Relaxed structures from a DFT study of Si on Ga's site at the Sb core of the 90° Shockley partial in GaSb (F-43m)

They can include metastable forms and reference structures, such as a clean host or a free molecule. Learned potentials proposed many of the starting structures, and made any amorphous part.

The defect in the dipole's cell (Ga287Sb288Si, charge -1), relaxed in r2SCAN:
576
Lattice="21.2393 -21.3152 0.0118 23.7565 21.3152 -0.032 0 0 17.3492" pbc="T T T"
Sb 22.132 -18.208 0.032
Ga 24.603 -17.311 0.024
Sb 24.494 -14.654 0.015
Sb 16.976 -14.638 0.017
Ga 19.485 -13.75 0.019
Ga 26.957 -13.722 0.007
Sb 11.878 -11.107 0.02
Sb 19.443 -11.087 0.013
Sb 26.916 -11.08 0.003
Ga 21.951 -10.205 0.008
Sb 29.414 -7.57 0
Sb 21.984 -7.546 0.004
Ga 24.492 -6.653 -0.003
Ga 31.887 -6.677 0.008
Ga 9.297 -6.627 0.02
Ga 16.975 -6.643 0.003
Sb 9.204 -3.962 0.025
Sb 17.093 -3.981 -0.003
Sb 24.591 -3.996 0.001
Sb 31.948 -4.043 -0.002
Ga 4.144 -3.115 0.031
Ga 19.643 -3.101 0.003
Ga 27.096 -3.093 -0.007
Sb 20.004 -0.454 0.002
Sb 41.38 -0.46 -0.013
Sb 22.862 3.108 -0.005
Sb 38.354 3.059 0.011
Sb 15.521 3.236 0
Ga 33.078 3.864 0.011
Ga 25.398 3.999 -0.014
Ga 40.847 4.017 0.004
Ga 17.997 4.068 0
Sb 33.103 6.567 -0.004
Sb 18.065 6.703 -0.001
Sb 25.509 6.658 -0.007
Ga 28.04 7.522 -0.009
Ga 35.626 7.508 -0.01
Ga 20.552 7.576 -0.004
Sb 20.568 10.224 0
Sb 28.067 10.191 -0.005
Ga 15.605 11.064 0.003
Ga 23.061 11.108 -0.005
Ga 30.587 11.072 -0.003
Sb 15.553 13.698 0.025
Sb 30.553 13.747 -0.007
Sb 23.015 13.762 -0.001
Ga 18.031 14.597 -0.022
Ga 25.512 14.646 -0.003
Sb 25.404 17.304 -0.003
Ga 20.395 18.19 -0.007
Ga 34.447 -3.249 0.138
Sb 3.792 -0.455 0.126
Ga 1.261 0.45 0.08
Ga 8.596 0.424 0.087
Ga 14.941 0.679 0.343
Sb 34.955 -0.671 0.548
Ga 12.655 0.664 1.343
Sb 13.22 -3.861 2.006
Sb 37.545 -0.636 1.95
Sb 11.881 3.156 2.025
Sb 30.623 -11.103 2.144
Sb 33.103 -7.66 2.144
Ga 13.168 -6.551 2.098
Ga 15.848 -3.041 2.145
Sb 31.04 -0.49 2.086
Ga 26.245 0.459 2.124
Ga 7.035 4.049 2.127
Ga 14.288 4.156 2.128
Ga 9.416 7.585 2.097
Sb 18.39 -18.195 2.193
Ga 20.879 -17.297 2.195
Sb 20.752 -14.643 2.184
Sb 28.192 -14.627 2.156
Ga 15.654 -13.8 2.184
Ga 23.244 -13.758 2.178
Sb 15.648 -11.109 2.175
Sb 23.197 -11.102 2.173
Ga 33.117 -10.282 2.152
Ga 10.621 -10.171 2.191
Ga 18.17 -10.209 2.183
Ga 25.684 -10.203 2.173
Sb 25.705 -7.552 2.169
Sb 10.63 -7.471 2.182
Sb 18.206 -7.535 2.187
Ga 35.577 -6.809 2.246
Ga 20.734 -6.656 2.176
Ga 28.194 -6.663 2.164
Sb 5.453 -3.985 2.205
Sb 20.849 -3.993 2.185
Sb 28.288 -4.012 2.155
Ga 37.98 -3.242 2.163
Ga 23.374 -3.092 2.169
Ga 30.784 -3.145 2.174
Ga 7.957 -3.029 2.239
Sb 16.407 -0.425 2.244
Sb 23.699 -0.442 2.167
Ga 18.898 0.455 2.202
Ga 42.494 0.465 2.18
Sb 34.28 2.991 2.242
Sb 4.603 3.094 2.18
Sb 19.153 3.112 2.171
Sb 26.638 3.1 2.155
Ga 36.927 3.846 2.162
Ga 29.22 3.94 2.157
Ga 21.654 4.007 2.171
Sb 29.303 6.619 2.159
Sb 36.884 6.56 2.156
Sb 21.765 6.666 2.168
Sb 14.35 6.768 2.157
Ga 31.848 7.484 2.181
Ga 16.844 7.578 2.168
Ga 24.272 7.554 2.167
Sb 16.844 10.212 2.177
Sb 24.303 10.215 2.168
Sb 31.87 10.182 2.168
Ga 19.322 11.105 2.169
Ga 26.816 11.096 2.167
Sb 19.263 13.751 2.17
Sb 26.783 13.762 2.169
Ga 21.745 14.642 2.164
Ga 29.294 14.662 2.17
Sb 21.635 17.294 2.166
Ga 24.109 18.191 2.162
Sb 23.765 20.85 2.183
Sb 35.548 -4.191 2.315
Ga 5.093 0.45 2.273
Sb 7.68 -0.364 2.428
Ga 33.512 0.42 2.466
Sb 12.667 -0.38 3.873
Ga 12.073 -2.975 4.229
Ga 10.675 4.102 4.225
Sb 10.658 6.73 4.248
Sb 16.968 -14.656 4.349
Sb 24.482 -14.661 4.346
Ga 19.478 -13.765 4.349
Ga 26.957 -13.773 4.338
Sb 19.442 -11.103 4.345
Sb 26.901 -11.127 4.335
Ga 29.379 -10.253 4.316
Ga 14.39 -10.16 4.332
Ga 21.948 -10.217 4.341
Sb 21.978 -7.558 4.339
Sb 29.37 -7.623 4.323
Sb 14.407 -7.466 4.305
Ga 31.864 -6.836 4.319
Ga 24.476 -6.655 4.333
Sb 31.868 -4.226 4.313
Sb 24.593 -4.001 4.329
Ga 27.096 -3.104 4.321
Sb 27.385 -0.455 4.319
Sb 41.194 -0.46 4.287
Ga 29.902 0.396 4.292
Ga 38.595 0.437 4.282
Sb 15.436 3.114 4.277
Sb 22.875 3.107 4.339
Sb 38.314 3.093 4.323
Sb 8.21 3.221 4.329
Ga 17.924 3.994 4.332
Ga 25.411 3.998 4.336
Ga 40.838 3.997 4.316
Sb 18.033 6.651 4.335
Sb 25.524 6.663 4.333
Ga 20.523 7.547 4.335
Ga 28.059 7.532 4.336
Ga 35.63 7.502 4.333
Ga 13.129 7.599 4.329
Sb 13.116 10.219 4.328
Sb 20.547 10.203 4.338
Sb 28.094 10.211 4.333
Ga 23.041 11.094 4.336
Ga 30.618 11.118 4.337
Sb 22.991 13.752 4.337
Sb 30.621 13.812 4.332
Ga 25.489 14.633 4.332
Sb 25.375 17.29 4.331
Ga 20.382 18.207 4.33
Sb 22.133 -18.209 4.36
Ga 24.607 -17.311 4.358
Sb 11.88 -11.111 4.354
Ga 16.953 -6.606 4.355
Ga 9.384 -6.508 4.361
Sb 39.176 -4.041 4.375
Sb 17.034 -3.933 4.365
Sb 9.409 -3.796 4.364
Ga 4.107 -3.128 4.36
Ga 19.606 -3.081 4.35
Sb 3.748 -0.467 4.366
Sb 19.969 -0.434 4.428
Ga 1.233 0.449 4.355
Ga 15.149 0.439 4.392
Ga 22.516 0.458 4.372
Sb 30.443 3.03 4.354
Ga 33.056 3.887 4.421
Sb 33.095 6.581 4.383
Ga 15.61 11.051 4.358
Sb 15.577 13.677 4.394
Ga 18.027 14.626 4.35
Ga 34.283 -3.272 4.462
Ga 8.795 0.655 4.699
Sb 33.799 -0.683 4.885
Ga 11.076 0.649 5.701
Sb 31.206 -0.677 6.327
Sb 11.825 3.14 6.373
Ga 9.425 7.564 6.435
Sb 18.369 -18.2 6.521
Ga 20.864 -17.31 6.523
Sb 20.743 -14.652 6.521
Sb 28.186 -14.623 6.52
Ga 23.236 -13.771 6.516
Ga 15.706 -13.741 6.516
Sb 15.675 -11.07 6.497
Sb 23.185 -11.113 6.512
Sb 30.625 -11.117 6.476
Ga 33.111 -10.261 6.504
Ga 10.623 -10.175 6.524
Ga 18.194 -10.194 6.512
Ga 25.671 -10.221 6.498
Sb 25.685 -7.572 6.501
Sb 33.093 -7.645 6.518
Sb 10.631 -7.477 6.525
Sb 18.227 -7.531 6.507
Ga 20.751 -6.654 6.51
Ga 28.171 -6.698 6.485
Ga 13.164 -6.553 6.495
Sb 28.239 -4.057 6.494
Sb 5.426 -4.015 6.515
Sb 20.865 -3.997 6.502
Sb 13.209 -3.861 6.485
Ga 30.736 -3.274 6.472
Ga 7.919 -3.057 6.512
Ga 23.389 -3.098 6.501
Ga 37.915 -3.142 6.535
Sb 23.741 -0.452 6.519
Sb 37.584 -0.489 6.539
Ga 26.255 0.463 6.513
Ga 42.453 0.454 6.471
Sb 4.597 3.106 6.517
Sb 19.124 3.1 6.506
Sb 26.641 3.104 6.513
Ga 14.305 4.017 6.465
Ga 21.639 3.992 6.501
Ga 29.219 3.95 6.53
Ga 37.037 3.995 6.518
Ga 7.042 4.058 6.523
Sb 29.302 6.626 6.516
Sb 14.327 6.67 6.486
Sb 21.757 6.654 6.501
Sb 36.953 6.662 6.502
Ga 16.815 7.537 6.506
Ga 24.266 7.543 6.5
Ga 31.843 7.504 6.547
Sb 16.834 10.18 6.523
Sb 24.299 10.205 6.5
Sb 31.868 10.195 6.517
Ga 19.311 11.092 6.509
Ga 26.81 11.083 6.499
Sb 19.26 13.743 6.52
Sb 26.77 13.747 6.495
Ga 29.278 14.639 6.492
Ga 21.739 14.652 6.506
Sb 21.633 17.31 6.504
Ga 24.111 18.203 6.499
Sb 23.775 20.865 6.491
Ga 35.562 -6.76 6.56
Sb 35.507 -4.133 6.613
Ga 15.8 -3 6.557
Sb 7.337 -0.44 6.618
Ga 4.858 0.443 6.564
Ga 18.662 0.459 6.587
Sb 34.528 3.05 6.559
Sb 16.06 -0.339 6.74
Ga 35.113 0.455 6.863
Sb 11.069 -0.414 8.208
Ga 29.381 -10.252 8.64
Sb 14.441 -7.512 8.641
Ga 11.704 -3.008 8.557
Sb 27.519 -0.461 8.631
Ga 10.688 4.085 8.559
Sb 10.648 6.713 8.604
Sb 22.12 -18.212 8.696
Ga 24.593 -17.32 8.692
Sb 24.481 -14.666 8.686
Sb 16.989 -14.623 8.69
Ga 19.494 -13.742 8.691
Ga 26.945 -13.742 8.676
Sb 11.884 -11.098 8.696
Sb 19.449 -11.08 8.688
Sb 26.895 -11.106 8.671
Ga 14.406 -10.189 8.671
Ga 21.955 -10.202 8.682
Sb 29.369 -7.622 8.651
Sb 21.986 -7.543 8.687
Ga 31.842 -6.779 8.674
Ga 24.494 -6.653 8.681
Ga 9.3 -6.628 8.694
Ga 16.979 -6.639 8.677
Sb 31.896 -4.18 8.659
Sb 9.207 -3.963 8.698
Sb 17.096 -3.978 8.67
Sb 24.59 -3.996 8.675
Sb 39.162 -4.029 8.697
Ga 4.144 -3.111 8.697
Ga 19.645 -3.1 8.676
Ga 27.092 -3.091 8.659
Sb 20.002 -0.453 8.677
Sb 41.318 -0.448 8.678
Ga 30.139 0.332 8.669
Ga 1.237 0.445 8.719
Ga 22.518 0.459 8.665
Ga 38.805 0.471 8.673
Sb 30.526 3.003 8.666
Sb 8.271 3.105 8.662
Sb 22.861 3.106 8.673
Sb 38.365 3.117 8.681
Sb 15.518 3.238 8.673
Ga 33.156 3.825 8.734
Ga 25.395 3.999 8.675
Ga 40.863 4.03 8.666
Ga 17.995 4.064 8.676
Sb 33.128 6.542 8.701
Sb 18.065 6.698 8.675
Sb 25.508 6.658 8.673
Ga 28.039 7.524 8.679
Ga 35.641 7.52 8.676
Ga 13.126 7.575 8.653
Ga 20.551 7.575 8.67
Sb 13.113 10.21 8.661
Sb 20.569 10.223 8.672
Sb 28.068 10.193 8.674
Ga 15.601 11.066 8.689
Ga 23.059 11.112 8.668
Ga 30.587 11.077 8.685
Sb 15.545 13.702 8.72
Sb 23.014 13.768 8.667
Sb 30.554 13.751 8.671
Ga 18.01 14.636 8.686
Ga 25.51 14.651 8.665
Sb 25.403 17.309 8.663
Ga 20.378 18.205 8.674
Ga 34.318 -3.179 8.766
Sb 3.777 -0.453 8.78
Ga 8.599 0.425 8.758
Sb 33.843 -0.599 8.94
Ga 14.94 0.68 9.017
Ga 12.654 0.663 10.018
Sb 13.22 -3.861 10.681
Sb 11.879 3.156 10.7
Sb 28.19 -14.627 10.829
Sb 23.195 -11.106 10.85
Sb 30.62 -11.108 10.808
Ga 25.681 -10.217 10.845
Ga 28.195 -6.682 10.813
Ga 13.168 -6.551 10.773
Sb 28.243 -4.048 10.831
Ga 30.725 -3.221 10.799
Ga 23.382 -3.084 10.844
Ga 15.848 -3.042 10.819
Sb 23.707 -0.437 10.842
Ga 26.259 0.451 10.791
Ga 42.53 0.48 10.831
Sb 19.15 3.108 10.845
Sb 26.656 3.095 10.829
Ga 29.249 3.929 10.831
Ga 7.032 4.048 10.801
Ga 21.649 4.005 10.843
Ga 14.289 4.15 10.807
Sb 29.313 6.612 10.835
Sb 21.764 6.663 10.838
Sb 36.957 6.657 10.841
Sb 14.354 6.761 10.837
Ga 9.418 7.578 10.771
Ga 16.847 7.574 10.845
Ga 24.268 7.558 10.839
Sb 24.304 10.219 10.838
Sb 31.877 10.173 10.848
Ga 19.327 11.104 10.841
Ga 26.813 11.105 10.838
Sb 19.279 13.751 10.838
Sb 26.783 13.77 10.838
Ga 21.756 14.649 10.836
Ga 29.294 14.671 10.843
Sb 21.643 17.301 10.832
Ga 24.117 18.195 10.83
Sb 23.788 20.856 10.841
Sb 18.392 -18.183 10.867
Ga 20.879 -17.294 10.867
Sb 20.756 -14.64 10.859
Ga 23.246 -13.761 10.853
Ga 15.71 -13.739 10.863
Sb 15.676 -11.066 10.851
Ga 33.113 -10.289 10.858
Ga 10.624 -10.171 10.87
Ga 18.193 -10.181 10.859
Sb 25.707 -7.57 10.856
Sb 33.09 -7.642 10.868
Sb 10.631 -7.471 10.858
Sb 18.217 -7.514 10.864
Ga 35.575 -6.718 10.914
Ga 20.743 -6.643 10.855
Sb 35.515 -4.094 10.919
Sb 5.451 -3.977 10.876
Sb 20.857 -3.983 10.861
Ga 37.943 -3.123 10.872
Ga 7.958 -3.027 10.911
Sb 31.262 -0.644 10.858
Sb 37.639 -0.473 10.857
Sb 16.403 -0.427 10.917
Ga 5.085 0.452 10.934
Ga 18.894 0.452 10.876
Sb 34.555 2.982 10.899
Sb 4.597 3.096 10.851
Ga 37.043 3.988 10.857
Ga 31.863 7.47 10.866
Sb 16.85 10.209 10.85
Ga 35.096 0.338 11.037
Sb 7.676 -0.362 11.096
Sb 12.664 -0.38 12.548
Ga 12.071 -2.976 12.904
Ga 29.946 0.356 12.941
Ga 10.674 4.101 12.9
Sb 10.659 6.731 12.925
Sb 22.134 -18.199 13.036
Ga 24.61 -17.303 13.033
Sb 16.998 -14.628 13.029
Sb 24.492 -14.649 13.023
Ga 26.971 -13.758 13.014
Ga 19.501 -13.746 13.03
Sb 11.883 -11.109 13.034
Sb 19.455 -11.087 13.022
Sb 26.917 -11.105 13.011
Ga 29.413 -10.262 12.993
Ga 14.393 -10.156 13.01
Ga 21.959 -10.207 13.019
Sb 21.987 -7.55 13.017
Sb 29.411 -7.606 13.003
Sb 14.406 -7.462 12.982
Si 31.876 -6.795 13.011
Ga 24.485 -6.65 13.013
Ga 16.951 -6.602 13.032
Ga 9.383 -6.506 13.035
Sb 31.874 -4.223 12.993
Sb 24.594 -3.998 13.009
Sb 39.199 -4.033 13.017
Sb 17.035 -3.93 13.041
Sb 9.406 -3.794 13.039
Ga 4.11 -3.123 13.033
Ga 19.607 -3.079 13.025
Ga 27.096 -3.104 13.004
Sb 3.76 -0.462 13.036
Sb 27.414 -0.464 12.972
Sb 41.378 -0.441 13.011
Ga 1.252 0.459 13.021
Ga 22.512 0.46 13.039
Ga 38.878 0.486 12.957
Sb 30.491 2.994 13.001
Sb 15.437 3.104 12.951
Sb 22.872 3.109 13.008
Sb 38.378 3.118 13.018
Sb 8.207 3.223 13.004
Ga 17.924 3.99 13.007
Ga 25.408 3.999 12.994
Ga 40.873 4.03 13.01
Sb 33.127 6.51 13.034
Sb 18.037 6.646 13.009
Sb 25.522 6.665 13
Ga 20.527 7.541 13.006
Ga 28.053 7.543 12.993
Ga 35.638 7.504 13.012
Ga 13.133 7.59 13.008
Sb 13.131 10.214 13.011
Sb 20.556 10.195 13.004
Sb 28.092 10.22 13
Ga 15.62 11.071 13.02
Ga 23.046 11.095 13.007
Ga 30.618 11.124 13.005
Sb 15.592 13.705 13.035
Sb 23.003 13.752 13.006
Sb 30.619 13.817 13.003
Ga 18.053 14.636 13.01
Ga 25.497 14.637 13.004
Sb 25.38 17.294 13.002
Ga 20.409 18.21 13.005
Ga 34.321 -3.244 13.11
Sb 19.967 -0.432 13.102
Ga 15.148 0.431 13.067
Ga 33.149 3.776 13.052
Sb 33.904 -0.64 13.277
Ga 8.787 0.655 13.372
Ga 11.07 0.648 14.375
Sb 31.259 -0.615 14.993
Sb 11.823 3.137 15.048
Sb 37.729 -0.475 15.108
Ga 26.251 0.468 15.149
Ga 14.308 4.005 15.139
Ga 29.217 3.967 15.138
Ga 9.429 7.562 15.115
Sb 18.387 -18.194 15.215
Ga 20.876 -17.3 15.211
Sb 20.756 -14.643 15.202
Sb 28.189 -14.617 15.199
Ga 23.248 -13.761 15.196
Ga 15.702 -13.749 15.19
Sb 15.672 -11.075 15.174
Sb 23.196 -11.104 15.19
Sb 30.626 -11.114 15.167
Ga 33.106 -10.258 15.166
Ga 10.621 -10.174 15.198
Ga 18.192 -10.196 15.187
Ga 25.684 -10.212 15.18
Sb 25.713 -7.563 15.171
Sb 33.092 -7.61 15.169
Sb 10.628 -7.477 15.201
Sb 18.223 -7.532 15.181
Ga 20.746 -6.654 15.183
Ga 28.203 -6.671 15.191
Ga 35.596 -6.736 15.2
Ga 13.162 -6.554 15.172
Sb 5.423 -4.013 15.191
Sb 20.863 -3.996 15.178
Sb 28.259 -4.039 15.176
Sb 13.207 -3.862 15.161
Ga 30.741 -3.188 15.155
Ga 7.916 -3.055 15.188
Ga 23.388 -3.096 15.178
Ga 37.972 -3.133 15.175
Ga 15.799 -3.001 15.234
Sb 23.737 -0.45 15.183
Ga 4.854 0.446 15.246
Ga 42.575 0.473 15.177
Sb 4.596 3.11 15.194
Sb 19.125 3.099 15.182
Sb 26.642 3.109 15.163
Ga 21.639 3.993 15.172
Ga 37.04 3.964 15.198
Ga 7.042 4.061 15.2
Sb 29.299 6.638 15.163
Sb 36.951 6.639 15.179
Sb 14.335 6.655 15.158
Sb 21.758 6.655 15.175
Ga 16.818 7.541 15.174
Ga 24.267 7.543 15.169
Ga 31.847 7.492 15.171
Sb 16.839 10.186 15.187
Sb 24.299 10.205 15.173
Sb 31.869 10.188 15.172
Ga 19.323 11.079 15.172
Ga 26.809 11.085 15.17
Sb 19.286 13.726 15.17
Sb 26.771 13.748 15.171
Ga 21.76 14.645 15.178
Ga 29.278 14.641 15.166
Sb 21.653 17.3 15.175
Ga 24.127 18.202 15.178
Sb 23.856 20.87 15.189
Sb 35.554 -4.116 15.255
Sb 7.334 -0.439 15.295
Ga 18.662 0.459 15.262
Sb 34.534 2.982 15.259
Sb 16.061 -0.341 15.417
Ga 35.204 0.363 15.37
Sb 11.068 -0.414 16.884
Ga 11.702 -3.007 17.232
Ga 30.039 0.406 17.175
Ga 10.689 4.084 17.234
Ga 14.4 -10.198 17.346
Ga 29.404 -10.212 17.334
Sb 14.438 -7.518 17.317
Sb 39.193 -4.08 17.33
Sb 27.468 -0.454 17.29
Ga 38.881 0.424 17.281
Ga 22.521 0.461 17.335
Sb 30.465 3.048 17.303
Sb 8.271 3.104 17.338
Sb 10.65 6.712 17.283
Ga 13.128 7.571 17.311
Sb 13.118 10.204 17.317
